Formula  Space group  Case  Functional  Remark  Result
electron-induced heterolytic cleavage BF2Cl → BFCl⁺ + F⁻ in the gas phase  -  -  B2GP-PLYP-D3(BJ)//ωB97X-D3(BJ)  not checked against measurements  thermochemical threshold at 0 K 11.65 eV
Al  Fm-3m, #225  uniaxial deformation normal to the (111) planes, Poisson effect suppressed  r2SCAN  -  frequency of the softest non-translational phonon mode in a small supercell under 12% tensile strain (negative values denote imaginary modes) 2.48 THz; frequency of the softest non-translational phonon mode in a small supercell under 15% tensile strain (negative values denote imaginary modes) 1.72 THz
silicon (100) surface in the 2×1 reconstruction with one fluorine atom at each end of every dimer  -  etch step (*Si)SiF3 + Cl2(g) → *SiCl + SiClF3(g) (Cl2 breaking the last Si-Si back bond; once the site has reacted with 2 F2), periodic slab with a lateral area of 1.18 nm²  r²SCAN+rVV10  not checked against measurements; may include the relief of strain in an etched pit  energy of the separated products relative to the separated reactants -3.16 eV
a-Al2O3 with OH coverage of 7.2 nm⁻²  -  N atom (bonded to 2 C, and to Al of the surface) of intact adsorbed pyridine, areal coverage of 0.90 per square nanometer  r²SCAN ΔSCF on r²SCAN+rVV10 geometries  not checked against measurements; one small patch, and a learned potential made the glass; the surface is metastable, as it has a lower form  core-level N 1s binding-energy shift (relative to N bonded to 2 C in gaseous pyridine) 0.96 eV; initial-state part of the N 1s shift (relative to N bonded to 2 C in gaseous pyridine) 2.01 eV; final-state (screening) part of the N 1s shift (relative to N bonded to 2 C in gaseous pyridine) -1.05 eV
amorphous InGaZnO4 (cooled at 270 K/ps)  -  14 O atoms (those within 4 Å of the defect) at interstitial H (charge -1; as H on metal; nearest metals In at 1.8 Å, Zn at 2.0 Å, Zn at 2.5 Å, Ga at 3.2 Å and Zn at 3.2 Å)  r2SCAN  not checked against measurements; a learned potential made the glass; usually not the lowest form at this charge; includes a lasting rearrangement of the glass; without the cell's charged background, about 0.2 eV higher per unit of positive charge  mean O 1s binding energy shift in the initial-state approximation, relative to the same atoms without the defect -0.25 eV
M-phase (P21/c) ZrO2 (010) film with 6 layers of metal ions and vacuum on both sides  -  uncapped, biaxial strain: -3%  r²SCAN+rVV10  not checked against measurements  cation layer 1–2 spacing (surface layer = 1, avg. of both sides) 2.482 Å; cation layer 2–3 spacing (surface layer = 1, avg. of both sides) 2.725 Å; cation layer 3–4 spacing (surface layer = 1, avg. of both sides) 2.657 Å
reaction LaOBr(g) → LaO(g) + Br(g)  -  -  B2GP-PLYP-D3(BJ)//ωB97X-D3(BJ)  not checked against measurements  ΔE_diss(0 K) 4.36 eV
bare W(110) surface  -  reaction HfCl4 → HfCl3* + Cl* at a full inhibitor layer of trimethylamine (bound by NMe3 → C3H8N* + ½ H2; 3.4 per nm²), less one molecule per cell,, in-plane cell area 1.48 nm², pressure of the gas 10 Pa  transition-state theory on rev-vdW-DF2//r²SCAN+rVV10  not checked against measurements; the inhibitors move aside, over an unknown barrier; the product can fall back, so it assumes a further step that takes 1 s; with estimated vibrations  lg(r_net / s⁻¹) per site, competing pathways excluded, T = 150 °C 2.5; lg(r_net / s⁻¹) per site, competing pathways excluded, T = 250 °C -0.6; lg(r_net / s⁻¹) per site, competing pathways excluded, T = 350 °C -2.8